Computed values

Formula; Space group; Method; Formation energy [eV per atom]
RhAg2CaF8; No. 10; r2SCAN; -2.18